[PBEsol] HScO₂ [#205]: volumetric mass density = 3.706 g/cm^3, mean NN distance = 1.444 Å, cell parameter a = 5.189 Å, ⟨d_NN⟩ (Sc site, 6-fold coordination) = 2.138 Å [experiment: HScO2 (orthorhombic, Cmcm): density 3020 kg/m³, or 3.02 g/cm³]
[LDA] hafnium niobium titanium carbide (HfNb₂TiC₄) [#12], under biaxial strain of -0.5% in the (100) plane: volume per atom = 10.8 A^3/atom